Formula  Case  Method  Remark  Result
isolated neutral Lu–Hg atom pair  most stable electronic state found, E = 0 for the dissociated atoms  scalar-relativistic LDA  not checked against measurements  interaction energy (1.6 Å apart) 23.14 eV; interaction energy (1.8 Å apart) 10.09 eV; interaction energy (2 Å apart) 4.090 eV; interaction energy (2.2 Å apart) 1.279 eV; interaction energy (2.4 Å apart) -0.010 eV; interaction energy (2.6 Å apart) -0.549 eV
isolated neutral Ta–Pb atom pair  most stable electronic state found, E = 0 for the dissociated atoms  scalar-relativistic MP2  not checked against measurements; lacks spin-orbit coupling, which matters here  interaction energy (2.2 Å apart) -0.896 eV; interaction energy (2.4 Å apart) -1.046 eV
homonuclear pair of neutral lutetium atoms in isolation  most stable electronic state found, E = 0 for the dissociated atoms  scalar-relativistic MP2  not checked against measurements  interaction energy (2.4 Å apart) 0.002 eV; interaction energy (2.6 Å apart) -0.865 eV
isolated neutral Lu–Re atom pair  most stable electronic state found, E = 0 for the dissociated atoms  scalar-relativistic ωB97M-V  not checked against measurements; lacks spin-orbit coupling, which matters here  interaction energy (1.8 Å apart) 3.802 eV; interaction energy (2 Å apart) 0.535 eV; interaction energy (2.2 Å apart) -0.766 eV
isolated neutral La–Pb atom pair  most stable electronic state found, E = 0 for the dissociated atoms  scalar-relativistic Hartree-Fock  not checked against measurements; lacks spin-orbit coupling, which matters here  interaction energy (2 Å apart) 10.05 eV; interaction energy (2.2 Å apart) 4.610 eV; interaction energy (2.4 Å apart) 1.934 eV; interaction energy (2.6 Å apart) 0.223 eV
an isolated pair of neutral Re and Ir atoms  lowest electronic state found, relative to the separate atoms  scalar-relativistic MP2  not checked against measurements; lacks spin-orbit coupling, which matters here; less sure, as one determinant describes the pair poorly  interaction energy (1.3 Å apart) 63.01 eV; interaction energy (2 Å apart) -3.639 eV